Calculated properties

NaSrHfNbO6 [F-43m]
functional: hybrid DFT (HSE06)
calculated direct band gap: 4.04 eV
ρ_calc: 6.06 g cm⁻³
energy relative to competing phases: 24 meV atom⁻¹

TaRu7 [P-6m2]
functional: DFT (PBEsol)
shear elastic modulus: 172 GPa
elastic modulus: 438 GPa

Ca3Cu8Sn4 [P6_3mc], (11-21) slab
functional: DFT (r2SCAN)
specific surface energy: 1.08 J/m2

NaSi2N3 [Cmc21]
functional: derived from HSE06, and from the study of self-trapping (r²SCAN, with the carrier's self-interaction removed), with any spin-orbit correction
calculated band gap (including any spin-orbit correction) minus the self-trapped electron level depth: 3.36 eV

umangite (Cu3Se2), (001) slab
functional: DFT (r2SCAN)
remark: on (001), O next to Cu, H to Se
r2SCAN energy of H2O fragments coadsorbed on neighboring sites: 1.14 eV

AgCu2SbSe4 [I-4]
functional: r²SCAN+rVV10
ρ_calc: 5.87 g cm⁻³
energy relative to competing phases: 38 meV atom⁻¹
E_coh per atom: 3.30 eV/atom
density of states at the Fermi level: 0.22 per eV per atom

In2SnO5 [Cmcm], (100) slab
functional: DFT (r2SCAN)
specific surface energy: 0.92 J/m2

SrScNi [Cmcm]
functional: DFT (r2SCAN)
ρ_calc: 3.92 g cm⁻³
energy relative to competing phases: 148 meV atom⁻¹
E_coh per atom: 3.65 eV/atom
density of states at the Fermi level: 1.00 per eV per atom

Sc2OsAl [P4/mmm]
functional: DFT (r2SCAN)
E_surf for the lowest-energy termination of the most easily formed face: 0.79 J/m2
Φ (lowest-energy face, lowest-energy termination): 2.99 eV

Pd3Te4 [C2/m], point defect O(i)
functional: DFT (r2SCAN)
E_bind (single O interstitial): 0.30 eV
ΔV_rel(O_i): 8.7 Å³
change in total magnetic moment of the cell on adding one O atom: 0.00 μ_B

LiPtGa2 [Fm-3m]
functional: DFT (r2SCAN)
shear elastic modulus: 36 GPa
elastic modulus: 98 GPa

scheelite-type scandium vanadate [I4_1/a]
functional: r²SCAN+rVV10
ρ_calc: 4.29 g cm⁻³
energy relative to competing phases: 9 meV atom⁻¹
E_coh per atom: 6.60 eV/atom
experimental value: ScVO4 (I41/amd): density 3600 kg/m³